{"formula": "amorphous Al2O3 on amorphous SiO2", "case": "O atom (bonded to 3 Si at 1.70 to 1.81 Å; 3.6 Å from the defect's centre; 3.6 Å into the amorphous SiO2 from the interface) at an O vacancy (charge +2; 2.9 Å into the amorphous SiO2 from the interface) in a stack", "xc": "HSE06 ΔSCF", "remark": "atoms' shifts narrowly missed their lab check; one small model of the interface; includes this model's interface dipole", "core-level shift (CLS) of O 1s from its mean binding energy inside the pristine (defect-free) amorphous Al2O3 [eV]": 3.98}
{"formula": "hydroxylated bixbyite In2O3(111), with 3.4 bridging OH per nm²", "case": "O atom (in C2H6InO3; bonded to H and O; donating an H bond to O) of the adsorbed product of the step O-InMe2* + O3 → O-InMe(CH2-OOOH)* (earlier: InMe3 binds at O-H and loses Me as CH4), coverage 0.56 per nm²", "xc": "PBEsol ΔSCF on r²SCAN+rVV10 geometries", "remark": "not checked against measurements; the product may have lower forms; less sure, as electrons probably drifted into a level that the hole pulls down", "ΔBE(O 1s) vs. O bonded to O in O3(g) [eV]": -4.32}
{"formula": "amorphous indium-gallium oxide (1:5 In:Ga)", "case": "O atom (of a hydroxyl; neighbours Ga at 1.88 Å (which has 5 O), Ga at 1.95 Å (4 O); H at 0.993 Å; 0.99 Å from the defect) at an O vacancy with two H 4.0 and 5.8 Å away (charge +2; as one H on metal and a hydroxyl; the missing O was bonded to 3 Ga; the metals nearest to the vacant site are Ga at 2.1 Å, Ga at 2.2 Å, Ga at 2.6 Å, Ga at 2.8 Å and Ga at 3.0 Å)", "xc": "LAK ΔSCF on r²SCAN geometries", "remark": "a learned potential made the glass; includes a lasting rearrangement of the glass; without the cell's charged background, about 0.2 eV higher per unit of positive charge", "O 1s binding energy relative to the average for oxygen in the defect-free film [eV]": 1.05}
{"formula": "amorphous Ga-Zn oxide (Ga:Zn = 1:5)", "case": "O atom (of a hydroxyl; neighbours Zn at 2.07 Å (which has 5 O), Zn at 2.07 Å (5 O), Zn at 2.11 Å (4 O); H at 0.969 Å; 0.97 Å from the defect) at interstitial H (charge -1; as a hydroxyl; nearest metals Zn at 2.4 Å, Zn at 2.5 Å, Zn at 2.6 Å, Zn at 2.6 Å and Zn at 2.8 Å)", "xc": "r²SCAN ΔSCF", "remark": "a learned potential made the glass; it may ionize in a larger cell; metals trap two of the electrons, and in HSE06 such forms are almost never as stable as charge +1; includes a lasting rearrangement of the glass; without the cell's charged background, about 0.2 eV higher per unit of positive charge", "O 1s binding energy relative to the average for oxygen in the defect-free film [eV]": 1.08}
{"formula": "amorphous indium-gallium oxide (3:1 In:Ga)", "case": "O atom (neighbours Ga at 1.87 Å (which has 4 O), In at 2.19 Å (6 O), In at 2.33 Å (6 O), In at 2.46 Å (7 O)), no defects, quench #7", "xc": "HSE06 ΔSCF on r²SCAN geometries", "remark": "not checked against measurements; a learned potential made the glass", "O 1s binding energy relative to the average for oxygen in the defect-free film [eV]": 0.00}
{"formula": "a-HfO2/a-In3GaZn2O8 stack", "case": "O atom (bonded to 1 H at 0.99 Å, 1 Zn at 2.13 Å, 1 Hf at 2.20 Å and 1 In at 2.37 Å; bonded to the added H; 0.6 Å into the amorphous In3GaZn2O8 from the interface) at an O vacancy with added H (charge +3; 1.1 Å into the amorphous In3GaZn2O8 from the interface) in a stack", "xc": "PBEsol ΔSCF on HSE06 geometries", "remark": "atoms' shifts narrowly missed their lab check; one small model of the interface; includes a wider rearrangement of the stack; atoms move off their sites; the passivant doesn't stay bonded at the defect", "ΔEB(O 1s) relative to the same atom in the defect-free system [eV]": 1.60, "initial-state term of ΔEB(O 1s) relative to the same atom in the defect-free model [eV]": 0.97, "final-state contribution to the O 1s core-level shift relative to the same atom without the defect [eV]": 0.63}
{"formula": "Cl-covered Si(100)-p(2×1) with all dimers doubly occupied (one Cl per dimer Si)", "case": "O atom (in C4H12O4Ti; bonded to C and Ti, and to Si of the surface) of reacted Ti(OMe)4 (turned into C4H12ClO4Ti (with Cl from the slab, on Si)), adsorbed at a surface density of 0.85 × 10¹⁴ per cm²", "xc": "r²SCAN ΔSCF on r²SCAN+rVV10 geometries", "remark": "not checked against measurements; other products may be lower", "core-level O 1s binding-energy shift (relative to O bonded to C and Ti in gaseous Ti(OMe)4) [eV]": 0.91, "initial-state part of the O 1s shift (relative to O bonded to C and Ti in gaseous Ti(OMe)4) [eV]": 2.41, "final-state (screening) part of the O 1s shift (relative to O bonded to C and Ti in gaseous Ti(OMe)4) [eV]": -1.50}
{"formula": "TMS-silylated amorphous SiO2 with 2.1 O-SiMe3 and 2.1 OH per nm²", "case": "O atom (in C2H4O; bonded to C, and to Si of the surface) of reacted MeCHO (turned into C3H7O (with CH3 from the slab, on Si)), adsorbed at a surface density of 0.69 × 10¹⁴ per cm²", "xc": "r²SCAN ΔSCF on r²SCAN+rVV10 geometries", "remark": "not checked against measurements; one small patch, and a learned potential made the glass; the surface is metastable, as it has a lower form; other products may be lower", "core-level O 1s binding-energy shift (relative to O bonded to C in gaseous MeCHO) [eV]": -1.88, "initial-state part of the O 1s shift (relative to O bonded to C in gaseous MeCHO) [eV]": -0.59, "final-state (screening) part of the O 1s shift (relative to O bonded to C in gaseous MeCHO) [eV]": -1.29}
{"formula": "non-crystalline In–Ga–Zn oxide with [In]:[Ga]:[Zn] = 1:1:2", "case": "O atom (of a hydroxyl; neighbours Ga at 1.85 Å (which has 4 O), Zn at 2.20 Å (4 O), In at 2.22 Å (5 O); H at 1.015 Å; 1.01 Å from the defect) at interstitial H (charge +1; as a hydroxyl; nearest metals Ga at 2.5 Å, In at 2.7 Å, Zn at 2.7 Å, Zn at 2.7 Å and Zn at 2.9 Å)", "xc": "LAK ΔSCF on r²SCAN geometries", "remark": "a learned potential made the glass; without the cell's charged background, about 0.2 eV higher per unit of positive charge", "O 1s binding energy relative to the average for oxygen in the defect-free film [eV]": 1.58}
{"formula": "amorphous indium-zinc oxide (5:1 In:Zn)", "case": "O atom (neighbours Zn at 1.88 Å (which has 4 O), In at 2.02 Å (5 O), In at 2.08 Å (6 O); 3.49 Å from the defect) at an O vacancy (charge +2; the missing O was bonded to 4 In; nearest metals In at 2.3 Å, In at 2.7 Å, In at 2.7 Å, In at 2.9 Å and In at 3.5 Å)", "xc": "HSE06 ΔSCF on r²SCAN geometries", "remark": "not checked against measurements; a learned potential made the glass; includes a lasting rearrangement of the glass; without the cell's charged background, about 0.2 eV higher per unit of positive charge", "O 1s binding energy relative to the average for oxygen in the defect-free film [eV]": -0.08}
{"formula": "amorphous ZrO2 on amorphous Al2O3", "case": "O atom (bonded to 1 Al at 1.77 Å and 3 Zr at 2.00 to 2.72 Å; 2.2 Å from the defect's centre; 0.3 Å into the amorphous ZrO2 from the interface) at an O vacancy (charge 0; 0.5 Å into the amorphous Al2O3 from the interface) in a stack", "xc": "PBEsol ΔSCF on HSE06 geometries", "remark": "atoms' shifts narrowly missed their lab check; one small model of the interface", "ΔEB(O 1s) relative to the same atom in the defect-free system [eV]": 0.19, "initial-state term of ΔEB(O 1s) relative to the same atom in the defect-free model [eV]": 0.21, "final-state contribution to the O 1s core-level shift relative to the same atom without the defect [eV]": -0.02}
{"formula": "amorphous HfO2 on amorphous Al2O3", "case": "O atom (bonded to 3 Al at 1.74 to 2.01 Å; 4.7 Å from the defect's centre; 2.5 Å into the amorphous Al2O3 from the interface) at an O vacancy (charge 0; 0.1 Å into the amorphous Al2O3 from the interface) in a stack", "xc": "HSE06 ΔSCF", "remark": "atoms' shifts narrowly missed their lab check; one small model of the interface; a lower structure may be missing", "ΔEB(O 1s) relative to the same atom in the defect-free system [eV]": -0.01}
{"formula": "(001)Ge/GeO2 structure", "case": "O atom (bonded to 2 Ge at 1.76 Å with an angle of 125°; 4.2 Å from the defect's centre; 5.0 Å into the amorphous GeO2 from the interface) at a Ge dangling bond (backed by three O) (charge -1; 3.4 Å into the amorphous GeO2 from the interface) in a stack", "xc": "r²SCAN ΔSCF on HSE06 geometries", "remark": "atoms' shifts narrowly missed their lab check; one small model of the interface", "ΔEB(O 1s) relative to the same atom in the defect-free system [eV]": -0.43}
{"formula": "rutile (TiO2)", "case": "Rh_Ti center, charge -1, atom: O with 2 Ti at 1.92 Å and 1 Rh at 2.00 Å, 2.0 Å from the defect", "xc": "HSE06 ΔSCF on r²SCAN geometries", "remark": "such values missed their lab check", "change in oxygen 1s binding energy from its perfect-crystal value [eV]": 0.12}
{"formula": "(001)Si/Si4O5N2 structure", "case": "added O atom (bonded to 2 Si at 1.58 to 1.78 Å with an angle of 127°; 3.3 Å into the amorphous Si4O5N2 from the interface) at a Si dangling bond (backed by two N and one O) with added O (charge -1; 2.7 Å into the amorphous Si4O5N2 from the interface) in a stack", "xc": "r²SCAN ΔSCF on HSE06 geometries", "remark": "atoms' shifts narrowly missed their lab check; one small model of the interface", "core-level shift (CLS) of O 1s from its mean binding energy inside the pristine (defect-free) amorphous Si4O5N2 [eV]": -2.31}
{"formula": "tetragonal SrTiO3", "sg": "I4/mcm", "case": "Na on Sr's site, charge -1, atom: O with 2 Ti at 1.92 to 1.95 Å, 1 Na at 2.71 Å and 3 Sr at 2.73 to 2.84 Å, 2.7 Å from the defect", "xc": "PBEsol ΔSCF on r²SCAN geometries", "remark": "such values missed their lab check", "ΔEB(O 1s) relative to the same site in the perfect lattice [eV]": 0.03, "O 1s core-level binding energy shift relative to the average over O sites in the perfect crystal [eV]": 0.03}